optB88-vdW run on ordered Sn0.2Si0.8C [Cm] finished: hole mass (harmonic mean over directions) = 0.625 m_e